Calculations on an O vacancy near the interface of m-HfO2(001) on a-SiO2 (0.2 Å into the monoclinic HfO2 from interface 1, at a site bonded to 2 Hf + 1 Si) with HSE06 (remark: one site in one model; the defect moves or rebonds away from this site; this method missed its lab check) yield a (+2/0) charge transition level above the VBM of monoclinic HfO2 of 4.54 eV, a (+2/0) defect level below E_C of monoclinic HfO2 of 1.14 eV, a thermodynamic charge-state transition energy (+2/0) measured from the valence band top of amorphous SiO2 of 5.08 eV and an E_C − E_t (+2/0, a-SiO2) of 2.39 eV.

Calculations on 4H-SiC:Sb (P63mc, [Sb] = 1.3×10²¹ cm⁻³, 2.78% of C sites) (charge-neutral periodic doping, hexagonal site bonded to 4 silicon atoms, cell fixed to the undoped r2SCAN lattice, dopant site symmetry 3m, no spin-orbit interaction) with LAK on r²SCAN geometries (remark: the same calculation in HSE06 missed its lab check; another form is close in energy, and other methods may prefer it) yield a Drude effective mass of the dopant-free host with as many conduction electrons, modelled with rigid bands of 0.456 m₀ and an unscreened plasma energy E_p for an equal density of conduction electrons in the frozen band structure of the undoped crystal of 2.02 eV.

Calculations on an O atom (bonded to 2 In, 1 Ga and 1 Zn; 3.37 Å from the defect) at interstitial H (charge -1; as H on metal; nearest metals In at 2.0 Å, In at 2.1 Å, In at 2.3 Å, Zn at 2.8 Å and Ga at 3.4 Å) in amorphous phase of In-Ga-Zn-O with 5:1:3 cation stoichiometry with r²SCAN (remark: not checked against measurements; a learned potential made the glass; usually not the lowest form at this charge; without the cell's charged background, about 0.2 eV higher per unit of positive charge; with the core hole its sign may differ) yield an initial-state O 1s core-level binding energy shift relative to the O average in the defect-free film of -0.12 eV and an initial-state O 1s core-level binding energy shift relative to the same atom in the defect-free structure of -0.16 eV.

Calculations on a Zn atom (bonded to 4 O at 1.89 to 2.12 Å) in amorphous InGaZnO4 (cooled at 270 K/ps) (defect-free, quenched sample 4) with r²SCAN with semicore states (remark: such values missed their lab check; a learned potential made the glass) yield a ⁶⁷Zn quadrupole coupling constant (C_Q) of 27.6 MHz.

Calculations on the reaction MoO2Cl2 → MoOCl2(H)* + O* (in which the surface's Si-Si bond parts, with what it took from the surface in brackets) on Si(100)-2×1 fully covered by H–Si–Si–OH dimers with the same orientation along the row (slab cell with a surface area of 1.18 nm²) with r²SCAN+rVV10 (remark: this method missed its lab check on barriers) yield a barrier height measured from the adsorbed state of 1.21 eV and a transition-state energy relative to the separated reactants of 0.26 eV.

With RPBE, we obtain for an individual molybdenum atom adsorbed on the (111) surface of iridium under an equibiaxial compressive strain of 3% (remark: the same calculation in r2SCAN+rVV10 missed its lab check on metal adatoms) an adatom adsorption energy E_ads (gas-phase atom as zero, negative if bound) of -4.185 eV.

Calculations on the aqueous cleavage of the Si-O bond of Si(CH=CH2)(OH)2-OSiH3 (a cluster model of a low-k film or a silane's monolayer) by HF with H3O⁺ (3 more waters included explicitly, 1 mol dm⁻³ etchant with its components already associated, proceeds associatively) with r²SCAN-D4/SMD//B3LYP-D4 (remark: this method missed its lab check) yield a ΔG‡(25 °C, largest rise from reactants or any earlier minimum) of 60.8 kJ/mol and a log10 of the per-bond transition state theory rate in s⁻¹ at 25 °C with 1 M preformed etchant complex of 2.1.

With transition-state theory on r²SCAN+rVV10, we obtain for the reaction O-H* + Ru(cymene)(chd) → O-Ru(chd)(cymene·H)* (Ru(cymene)(chd) = (1,3-cyclohexadiene)(p-cymene)ruthenium) on β-Si3N4(0001) with 6.0 OH and 6.0 NH per nm² (1.50 nm² cell, gas at 10 Pa) (remark: this method missed its lab check on sticking probabilities; a lower path may exist; the product can fall back, so it assumes a further step that takes 1 s; the saddle may be that of another motion; the slab has a lower form; with estimated vibrations) a log₁₀ of the net reaction rate per surface site (s⁻¹) at 150 °C, side reactions ignored of -16.7, a log₁₀ of the net reaction rate per surface site (s⁻¹) at 250 °C, side reactions ignored of -16.6, a log₁₀ of the net reaction rate per surface site (s⁻¹) at 350 °C, side reactions ignored of -16.6 and a log₁₀ of the net reaction rate per surface site (s⁻¹) at 450 °C, side reactions ignored of -16.5.

With r²SCAN+rVV10, we obtain for the reaction Si-CH3 + H2 → Si-H + CH4 of one molecule with one Si-CH3 bond in hydrogenated amorphous silicon carbonitride (a-SiCN:H, 39 at.% H, Si36N22C28H54 cell) (one site picked for a low-lying TS, d(Si–C) = 1.87 Å, attacked Si bound to 2 N + 2 C, leaving C to 3 H + 1 Si, ∠Si–C–X = 109°, 110°, 114°) (remark: this method missed its lab check on reaction energies; the glass is a bond-switching model) a reaction energy ΔE (from the isolated molecule and bare glass, byproduct released as gas, negative if favorable) of -0.29 eV.

With ωB97X-D3(BJ), we obtain for gaseous Mo(NtBu)2⁺ (doublet, cation of: bis(tert-butylimido)molybdenum) a zero-point energy of 6.951 eV.

Calculations on the gas-phase reaction SiF3(NEt2) → SiF3(NHEt) + C2H4 with transition-state theory on r²SCAN-D4//PBE0-D3(BJ) (remark: not checked against measurements) yield a decadic logarithm of k∞ in s⁻¹ at a temperature of 200 °C of -18.2, a decadic logarithm of k∞ in s⁻¹ at a temperature of 300 °C of -12.7 and a decadic logarithm of k∞ in s⁻¹ at a temperature of 400 °C of -8.7.

With ωB97M(2)//PBE0-D3(BJ), we obtain for the gas-phase reaction AlHMe2 + HF → AlHMeF + CH4 a reaction enthalpy change, ΔH_rxn (298 K) of -193.1 kJ/mol.

With scalar-relativistic ωB97M-V, we obtain for a single gas-phase pair of neutral Pb and Bi atoms (lowest electronic state found, classical scattering, repulsive part of the potential, vs. center-of-mass energy) (remark: not checked against measurements) a σ_MT(E = 100 eV) of 6.45 Å², a σ_MT(E = 300 eV) of 4.33 Å², a σ_MT(E = 1000 eV) of 2.59 Å² and a σ_MT(E = 3000 eV) of 1.48 Å².

Calculations on the CsCl-type RuAl(110) / MnP-type NiSi(010) junction (stacking from bottom to top, 9:4 coincidence cell, strain ≤ 2%, close-packed rows rotated by 9° from one crystal to the next) with r²SCAN (remark: an idealized interface; a lower structure may exist) yield an interlayer spacing (between the lower RuAl and the upper NiSi) of 2.01 Å, a closest contact between aluminum in the RuAl below and silicon in the NiSi above of 2.49 Å, a closest contact between aluminum in the RuAl below and nickel in the NiSi above of 2.39 Å, a closest contact between ruthenium in the RuAl below and silicon in the NiSi above of 2.28 Å and a closest contact between ruthenium in the RuAl below and nickel in the NiSi above of 2.64 Å.

With HISS, we obtain for a Ge substitutional on N in wurtzite gallium nitride (total magnetic moment 3 μB for q = +2 and 2 μB for q = +1, metastable configuration at q = +1) (remark: this method missed its lab check) a (1+/2+) defect level above the top of the valence band of 1.15 eV and a (1+/2+) defect level below the bottom of the conduction band of 2.91 eV.

Calculations on Cl on O's site in amorphous In-Zn oxide (In:Zn = 2:1) (mean over sites, Fermi level at the conduction band minimum, against ½Cl2 and ½O2) with HSE06 (remark: a learned potential made the glass; not checked against measurements; some sites trap no further electrons) yield a defect formation energy, q = +1 of 0.99 eV.

With r²SCAN+rVV10, we obtain for antipolar orthorhombic ZrO2 (space group Pbca) in which germanium substitutes for 12.5% of the cations by filling consecutive cation layers one at a time (layers normal to b of the polar phase) (Zr28Ge4O64 supercell, cell shape and volume relaxed to zero stress) an average effective coordination number of Ge of 5.0, an average length of bonds to Ge of 1.885 Å, an average effective coordination number of Zr of 6.7, an average length of bonds to Zr of 2.144 Å, an average effective coordination number of O of 3.2 and an average length of bonds to O of 2.098 Å.

Calculations on an interstitial O2 molecule in amorphous In-Ga-Zn oxide (In:Ga:Zn = 2:1:2) (at a site beside a void where it rests at charge 0 as a triplet O2 molecule, with O bonded to no metal, and O bonded to no metal) with DD-PBE0 (remark: a learned potential made the glass; not checked against measurements, and a related check on crystals missed; one site in one model) yield an effective correlation energy U of 0.46 eV.

Calculations on H out-diffusion at Si-terminated IrSi(011) (axes b < a < c, 1.3 H atoms/nm², from its most stable site up to 2.15 Å deep to that on the surface) with RPBE on rescaled rev-vdW-DF2 geometries (remark: not checked against measurements) yield an energy barrier for the entire pathway, neglecting zero-point vibrational energy of 0.32 eV.

With rev-vdW-DF2//r²SCAN+rVV10, we obtain for the etch step (*Ge)(*Si)SiF2 + HF(g) + H2O(g) → (*Si)SiF3 + *GeH + H2O(g) (HF breaking the Si-Ge back bond, with H2O as the proton's relay; once the site has reacted with 1 HF) on Si0.5Ge0.5(100)-(2×1), with one H on each dimer atom (at a site where one Si atom starts bonded to F at 1.60, F at 1.60, Si at 2.35, Ge at 2.38 Å, 1.22 nm² cell) (remark: not checked against measurements; one random arrangement of the alloy) a ΔE_co-ads of the two molecules prior to reaction (negative means binding) of -0.75 eV, a reaction energy from the separated reactants to the separated products of -0.90 eV, a ΔE_rxn (separated reactants → adsorbed products, before desorption) of -0.94 eV and an E_des of the gaseous product of 0.04 eV.

Calculations on H trapped at a vacancy of Ru in RuO2 in P42/mnm (H next to 1 O) with RPBE on rescaled r²SCAN geometries (remark: not checked against measurements; run without spin, though r2SCAN would give the crystal moments) yield an interstitial H–vacancy binding energy without zero-point correction (positive = attractive) of 1.06 eV.

With rev-vdW-DF2, we obtain for the Si-terminated NiSi2(111) surface with one Si atom at 4.6 Å depth replaced by Zr a Zr height above the topmost atoms of the clean surface of -4.52 Å, an off-centre displacement of the zirconium atom of 0.09 Å, a shortest Zr–Ni distance of 2.48 Å, a shortest Zr–Si distance of 2.76 Å, a Bader effective charge of Zr of 1.39 e and a maximum host-atom displacement of 0.31 Å.

Calculations on antipolar orthorhombic ZrO2 (space group Pbca) in which cerium substitutes for 12.5% of the cations by filling consecutive cation layers one at a time (layers normal to b of the polar phase) (Zr28Ce4O64 supercell, cell shape and volume relaxed to zero stress) with r²SCAN+rVV10 yield an average effective coordination number of Ce of 6.8, an average length of bonds to Ce of 2.274 Å, an average effective coordination number of Zr of 6.8, an average length of bonds to Zr of 2.154 Å, an average effective coordination number of O of 3.4 and an average length of bonds to O of 2.163 Å.

Calculations on the Al-terminated RuAl(100) surface with one Al atom at 2.8 Å depth replaced by C (optimized geometry has C off its nominal site) with r²SCAN+rVV10 on rescaled rev-vdW-DF2 geometries (remark: the same calculation in rev-vdW-DF2 missed its lab check on pure metals) yield a ΔE for host + CH4(g) → host with C in place of one Al + 2 H2(g) + Al(s) of 5.06 eV and an E_segr from a like site at 5.8 Å depth to this site (negative if exothermic) of -0.20 eV.

With optB88-vdW//rev-vdW-DF2, we obtain for Pd2B in Pnnm, orthorhombic (remark: not checked against measurements; counts from a falsely ferromagnetic state of an element) a G_f at 200 °C (harmonic phonon calculation) of -0.264 eV/atom, a G_f at 300 °C (harmonic phonon calculation) of -0.267 eV/atom and a G_f at 400 °C (harmonic phonon calculation) of -0.271 eV/atom.

Calculations on an O atom (bonded to 2 In, 1 Ga and 1 Zn; 2.72 Å from the defect) at interstitial H (charge -1; as H on metal; nearest metals Ga at 1.6 Å, Zn at 2.6 Å, Zn at 2.9 Å, Zn at 3.0 Å and Zn at 3.0 Å) in amorphous phase of In-Ga-Zn-O with 1:1:4 cation stoichiometry with LAK on r²SCAN geometries (remark: such values missed their lab check; a learned potential made the glass; usually not the lowest form at this charge) yield a ¹⁷O QCC (C_Q) of -1.59 MHz.

Calculations on the gas-phase insertion reaction of SiH2 with Si(CH3)4 giving CH3SiH2Si(CH3)2CH3 with ωB97X-D3(BJ) yield a reacting Si-C bond length in reactant 1 of 1.88 Å, a first-reactant Mayer bond order for the Si–C bond that undergoes reaction of 1.12 and a Hirshfeld charge of Si in the first reactant of 0.39 e.

Calculations on the formation of the MoF4(OH)⁺/F⁻ ion pair in electron collisions with free MoF5(OH) molecules with B2GP-PLYP-D3(BJ)//ωB97X-D3(BJ) (remark: not checked against measurements; a structure keeps a stray imaginary mode) yield a reaction threshold energy from thermochemistry at 0 K of 9.62 eV.

Calculations on the reactant complex of the gas-phase abstraction Ni(acac)2 + CH3 → Ni(CH3C(O)CHC(CH2)O)(acac) + CH4 (quartet; acac: acetylacetonate) with r²SCAN-D4//ωB97X-D3(BJ) (remark: not checked against measurements; a ground state's spin is unsure) yield an enthalpy change from the free reactants at 298 K of -8.0 kJ/mol.

With DD-PBE0 on HSE06 geometries, we obtain for a vacancy of O next to a vacancy of O in α-Al2O3 in R-3c (charge -1, spin 1/2, about Ci symmetry) a net unpaired spin on all aluminum atoms combined of 0.76 electrons and a net unpaired spin on all oxygen atoms combined of 0.23 electrons.

Calculations on MoO2Cl2 on the Si-terminated tetragonal MoSi2(112) surface at an initial H coverage of 7.3 atoms/nm² (lateral cell area: 1.24 nm²) with rev-vdW-DF2 (remark: the surface itself rearranges; the layer rearranges into a higher form than its reference, and a lower one may exist; an adsorbed state may be short-lived; it may split as it lands) yield a sum of net atomic Bader charges over the adsorbate of -2.07 e, a change in work function due to adsorption of 0.32 eV and a top harmonic vibrational frequency of the adsorbed species of 655 cm^-1.

Calculations on the reaction Ru(PhEt)(Et-chd) → Ru(PhEt)* + Et-chd (Ru(PhEt)(Et-chd) = (1-ethyl-1,4-cyclohexadiene)(ethylbenzene)ruthenium) on hydroxylated monoclinic ZrO2(-111), with 4.5 bridging OH per nm² (1.33 nm² cell, gas at 10 Pa) with transition-state theory on r²SCAN+rVV10 (remark: this method missed its lab check on sticking probabilities; a lower path may exist; a structure isn't fully relaxed; with estimated vibrations) yield an Arrhenius activation energy E_a with the adsorbed state as initial state, T = 250 °C of 2.22 eV, a log10(A / s⁻¹) for the reaction from the adsorbed state at 250 °C of 12.9, a log10 of the rate constant from the adsorbed state in s⁻¹ at 250 °C of -8.6, a common logarithm of the rate coefficient for the reverse process (per second) at 250 °C of -1.0 and a log10 of the reaction probability per surface collision at 250 °C of -17.0.